DFT results

crystal, theory, remark, result
"amorphous Te-As-Ge-Si (29 at.% As, 16 at.% Ge and 13 at.% Si, balance Te)", r²SCAN with HSE06's shift, a learned potential made the glass, n at 1550 nm 3.811
amorphous aluminum zirconium magnesium oxide (Al₀.₆₂Zr₀.₂₄Mg₀.₁₄O₁.₅₅), r²SCAN with HSE06's shift, a learned potential made the glass, calculated Tauc bandgap Eg 5.52 eV; n at 633 nm 1.816
amorphous Si89Y11 oxynitride with 12% N, r²SCAN, a learned potential made the glass, ΔEf -2.719 eV/atom
amorphous Fe₇Si₂P, r²SCAN, a learned potential made the glass, ρ 6.736 g/cm3; mean coordination number (MCN) 12.0; average nearest-neighbor bond length 2.548 Å; energy of formation -0.124 eV/atom
"amorphous AlSiBON (27.1 at.% Al, 10.6 at.% Si, 4.7 at.% B, 35.2 at.% O and 22.5 at.% N)", r²SCAN with HSE06's shift, a learned potential made the glass, calculated Tauc bandgap Eg 5.00 eV; n at 633 nm 1.784
amorphous silicon yttrium oxide (Si₀.₇₅Y₀.₂₅O₁.₈₇₅), r²SCAN+rVV10, a learned potential made the glass, ρ 3.033 g/cm3; modulus of elasticity in tension 73.2 GPa; avg. CN of cations 4.59; average nearest-neighbor bond length 1.859 Å; energy of formation -3.17 eV/atom
amorphous Hf55Ta45 oxide, r²SCAN with HSE06's shift, a learned potential made the glass, calculated Tauc bandgap Eg 4.91 eV; n at 633 nm 2.099
amorphous Al40Sn40In20 oxide, r²SCAN with HSE06's shift, a learned potential made the glass, n at 633 nm 1.930